DFT results

WC predicts that CoNi3Ge2 (P4mm) (+2.4% biaxial strain in the (001) plane, other dimensions held) has a N(E) within ~0.2 eV of EF of 0.754 states/eV per atom.

optB88-vdW predicts that Ag4 Co1 (Ibam) (+0.75% uniaxial strain along [100]) has a N(E) within ~0.2 eV of EF of 0.722 states/eV per atom, a spin polarization near EF of -60.38 % and a highest spin moment of any atom of 1.546 μ_B.

DFT (r2SCAN) gives Ge2 Mg1 Rh2 Y1 (P-3m1) a N(E) within ~0.2 eV of EF of 0.409 states/eV per atom, a GH of 58.03 GPa, an E_Hill of 149.2 GPa, a second-order elastic constant C11 of 229.1 GPa, a second-order elastic constant C12 of 94.09 GPa and a second-order elastic constant C13 of 62.75 GPa.

hybrid DFT (HSE06) gives B2 IrAl (Pm-3m) (-0.75% biaxial strain in the (111) plane) a N(E) within ~0.2 eV of EF of 0.147 states/eV per atom, a strain energy per atom of 2.403 meV per atom and a half-trace of the in-plane stress tensor (compression negative) of -3.852 GPa.

rev-vdW-DF2+SOC gives In1 Pt2 U2 (P4/mbm) (remark: not the ground state) a N(E) within ~0.2 eV of EF of 2.166 states/eV per atom, a highest spin moment of any atom of 1.255 μ_B and a maximum magnitude of the site-projected orbital moment of 1.764 μ_B.

DFT (PBEsol) predicts that C1 Pb1 Y3 (Pm-3m) (-0.8% biaxial strain in the (110) plane) has a N(E) within ~0.2 eV of EF of 0.439 states/eV per atom, a strain energy per atom of 1.804 meV per atom and a half-trace of the in-plane stress tensor (compression negative) of -1.545 GPa.

HSE12s+SOC predicts that Al4 Ir1 Ni2 Pt1 (I4mm) (+1.5% uniaxial strain along [110]) has a N(E) within ~0.2 eV of EF of 0.289 states/eV per atom.

TM gives Co2 Ni1 Zr2 (Immm) (+1.6% biaxial strain in the (001) plane, other dimensions held) a N(E) within ~0.2 eV of EF of 1.176 states/eV per atom.

vdW-DF3-opt2 predicts that Co1 Ga2 (P4/mmm) has a N(E) within ~0.2 eV of EF of 0.556 states/eV per atom and an avg. Fermi velocity vF of 5.267 10⁵ m/s.

DFT (PBEsol) predicts that In1 La1 Ni1 (P-62m) has a N(E) within ~0.2 eV of EF of 0.783 states/eV per atom.

PBEsol+D3(BJ) predicts that Au1 Ba1 Sn3 (I4mm) has a N(E) within ~0.2 eV of EF of 0.289 states/eV per atom.

hybrid DFT (HSE06) gives TaIrCo4 (F-43m) (remark: doubtful: the run may have ended in a false, metastable or unconverged electronic or spin state) a N(E) within ~0.2 eV of EF of 0.366 states/eV per atom, a spin polarization near EF of -87.77 % and a highest spin moment of any atom of 2.161 μ_B.